{"compound": "adsorbed AlH3(N(CH3)3) on CoAl(110) with Al/Co termination", "method": "detailed balance with unit sticking on RPBE//rev-vdW-DF2", "remark": "the same calculation in rev-vdW-DF2 missed its lab check on binding energies", "log10 of the desorption rate constant in s⁻¹ (200 °C)": -8.6, "log10 of the desorption rate constant in s⁻¹ (300 °C)": -4.1, "log10 of the desorption rate constant in s⁻¹ (400 °C)": -1.0}
{"compound": "RuF5 adsorbed on Ru(0001)", "method": "detailed balance with unit sticking on optB88-vdW//rev-vdW-DF2", "remark": "the same calculation in rev-vdW-DF2 missed its lab check on binding energies", "log10 of the desorption rate constant in s⁻¹ (200 °C)": -29.1, "log10 of the desorption rate constant in s⁻¹ (300 °C)": -20.9, "log10 of the desorption rate constant in s⁻¹ (400 °C)": -15.2}
{"compound": "atomic I adsorbed on Si/Ti-terminated C54-TiSi2(131) (axes a < b < c)", "method": "detailed balance with unit sticking on r2SCAN+rVV10//rev-vdW-DF2", "remark": "the same calculation in rev-vdW-DF2 missed its lab check on binding energies", "log10 of the desorption rate constant in s⁻¹ (200 °C)": -20.1, "log10 of the desorption rate constant in s⁻¹ (300 °C)": -14.2, "log10 of the desorption rate constant in s⁻¹ (400 °C)": -10.0}
{"compound": "adsorbed NH3 on Ir(111)", "method": "detailed balance with unit sticking on r2SCAN+rVV10//rev-vdW-DF2", "remark": "the same calculation in rev-vdW-DF2 missed its lab check on binding energies", "log10 of the desorption rate constant in s⁻¹ (200 °C)": 1.0, "log10 of the desorption rate constant in s⁻¹ (300 °C)": 3.4, "log10 of the desorption rate constant in s⁻¹ (400 °C)": 5.2}
{"compound": "Ni(tmeda)Cl2 adsorbed on Si-terminated NiSi2(111)", "system": "tmeda: tetramethylethylenediamine", "method": "detailed balance with unit sticking on r2SCAN+rVV10//rev-vdW-DF2", "remark": "the same calculation in rev-vdW-DF2 missed its lab check on binding energies; may be bound too weakly, as this method favours another spin; some starts fell apart, so it may be short-lived", "log10 of the desorption rate constant in s⁻¹ (200 °C)": 3.0, "log10 of the desorption rate constant in s⁻¹ (300 °C)": 5.3, "log10 of the desorption rate constant in s⁻¹ (400 °C)": 7.0}
{"compound": "PF3(ads) on CoSi(100) with Co/Si termination", "method": "detailed balance with unit sticking on optB88-vdW//rev-vdW-DF2", "remark": "the same calculation in rev-vdW-DF2 missed its lab check on binding energies", "log10 of the desorption rate constant in s⁻¹ (200 °C)": -2.1, "log10 of the desorption rate constant in s⁻¹ (300 °C)": 1.1, "log10 of the desorption rate constant in s⁻¹ (400 °C)": 3.3}
{"compound": "adsorbed MoOF2 on Mo(110)", "method": "detailed balance with unit sticking on RPBE//rev-vdW-DF2", "remark": "the same calculation in rev-vdW-DF2 missed its lab check on binding energies; some starts fell apart, so it may be short-lived", "log10 of the desorption rate constant in s⁻¹ (200 °C)": -13.8, "log10 of the desorption rate constant in s⁻¹ (300 °C)": -8.3, "log10 of the desorption rate constant in s⁻¹ (400 °C)": -4.4}
{"compound": "C6H6 adsorbed on Si-terminated t-MoSi2(112)", "method": "detailed balance with unit sticking on rev-vdW-DF2", "remark": "this method missed its lab check on binding energies", "log10 of the desorption rate constant in s⁻¹ (200 °C)": 8.4, "log10 of the desorption rate constant in s⁻¹ (300 °C)": 9.9, "log10 of the desorption rate constant in s⁻¹ (400 °C)": 10.9}
{"compound": "HCHO on Si-terminated NbSi2(10-12)", "method": "detailed balance with unit sticking on rev-vdW-DF2", "remark": "this method missed its lab check on binding energies; the surface itself rearranges", "log10 of the desorption rate constant in s⁻¹ (200 °C)": -1.9, "log10 of the desorption rate constant in s⁻¹ (300 °C)": 1.5, "log10 of the desorption rate constant in s⁻¹ (400 °C)": 3.8}
{"compound": "CHCCHCHCCH adsorbed on W(110)", "method": "detailed balance with unit sticking on RPBE//rev-vdW-DF2", "remark": "the same calculation in rev-vdW-DF2 missed its lab check on binding energies", "log10 of the desorption rate constant in s⁻¹ (200 °C)": -54.1, "log10 of the desorption rate constant in s⁻¹ (300 °C)": -41.0, "log10 of the desorption rate constant in s⁻¹ (400 °C)": -31.8}
{"compound": "RhCp(CO)2 adsorbed on Rh(211)", "method": "detailed balance with unit sticking on r2SCAN+rVV10//rev-vdW-DF2", "remark": "the same calculation in rev-vdW-DF2 missed its lab check on binding energies; a bond is so stretched that an adsorbate may be little more than its pieces; the slab's lower magnetic state isn't used", "log10 of the desorption rate constant in s⁻¹ (200 °C)": -38.8, "log10 of the desorption rate constant in s⁻¹ (300 °C)": -28.8, "log10 of the desorption rate constant in s⁻¹ (400 °C)": -21.8}
{"compound": "ring species cyclo[C(CH2CH3)(SiCl3)CHCHCHCH] adsorbed on Si-terminated IrSi(011), axes ordered b < a < c", "method": "detailed balance with unit sticking on rev-vdW-DF2", "remark": "this method missed its lab check on binding energies", "log10 of the desorption rate constant in s⁻¹ (200 °C)": 0.6, "log10 of the desorption rate constant in s⁻¹ (300 °C)": 4.0, "log10 of the desorption rate constant in s⁻¹ (400 °C)": 6.3}
{"compound": "NHNH* on the Mo/N-terminated β-Mo2N(001) surface", "method": "detailed balance with unit sticking on RPBE//rev-vdW-DF2", "remark": "the same calculation in rev-vdW-DF2 missed its lab check on binding energies", "log10 of the desorption rate constant in s⁻¹ (200 °C)": -8.7, "log10 of the desorption rate constant in s⁻¹ (300 °C)": -4.1, "log10 of the desorption rate constant in s⁻¹ (400 °C)": -0.9}
{"compound": "atomic Cl adsorbed on Si-terminated Mo3Si(110)", "method": "detailed balance with unit sticking on r2SCAN+rVV10//rev-vdW-DF2", "remark": "the same calculation in rev-vdW-DF2 missed its lab check on binding energies", "log10 of the desorption rate constant in s⁻¹ (200 °C)": -21.1, "log10 of the desorption rate constant in s⁻¹ (300 °C)": -14.9, "log10 of the desorption rate constant in s⁻¹ (400 °C)": -10.6}
{"compound": "I2 adsorbed on Si-terminated MnP-type RhSi(011) (axes b < a < c)", "method": "detailed balance with unit sticking on rev-vdW-DF2", "remark": "this method missed its lab check on binding energies; some starts fell apart, so it may be short-lived", "log10 of the desorption rate constant in s⁻¹ (200 °C)": 3.7, "log10 of the desorption rate constant in s⁻¹ (300 °C)": 5.7, "log10 of the desorption rate constant in s⁻¹ (400 °C)": 7.0}
{"compound": "AlBrCl2 adsorbed on Al-terminated Al3Ti(110)", "method": "detailed balance with unit sticking on r2SCAN+rVV10//rev-vdW-DF2", "remark": "the same calculation in rev-vdW-DF2 missed its lab check on binding energies", "log10 of the desorption rate constant in s⁻¹ (200 °C)": -5.5, "log10 of the desorption rate constant in s⁻¹ (300 °C)": -1.6, "log10 of the desorption rate constant in s⁻¹ (400 °C)": 1.1}